First-principles data

According to PBEsol on r2SCAN+rVV10 geometries, a free-standing (110) film of 6 cation layers cut from rutile (P42/mnm) TiO2 (2×1 cell, bare, doped with 2 Nd for Ti and 1 O vacancy per 38 Å² cell, dopants in the outermost cation layer) (remark: the same calculation in r2SCAN+rVV10 missed its lab check) has an E_seg relative to the middle of the film (negative means favorable) of -0.204 eV per Nd. At the LDA on r2SCAN+rVV10 geometries level, an m-Hf0.5Zr0.5O2 (001) slab in vacuum (P21/c, 6 cation layers) (Hf and Zr in alternate planes, 2×1 cell, bare, doped with 2 Nd for Hf and 1 O vacancy per 53 Å² cell, dopants in the second cation layer at the face with the lower vacuum level before doping) (remark: the same calculation in r2SCAN+rVV10 missed its lab check; the doped film is only metastable; includes a move of the O vacancy to the surface) shows an E_seg relative to the middle of the film (negative means favorable) of 0.039 eV per Nd.